Compound  Space group  Case  Functional  Result
LiMgSbO4  P4122  -  derived from diffusion Monte Carlo on cohesion (with LDA's fixed nodes) and from the RPA on formation and cohesion (on r2SCAN's orbitals)  shortfall of the RPA's cohesive energy 0.19 eV per atom
Pb3SnTe4  P4/mmm  (310) surface  r2SCAN+rVV10  surface energy 0.39 J/m2